| Formula | Symmetry | Functional | Volume [Å³ per atom] |
|---|---|---|---|
| TaAlCo₄ | No. 216 | TM | 11.8 |
| Ga₃AlP₂As₂ | No. 42 | r²SCANh | 21.4 |
| K₂CaCdP₂ | No. 115 | DFT-r2SCAN | 27.9 |
| La₃N₂S | No. 164 | DFT-HSE06 | 20.5 |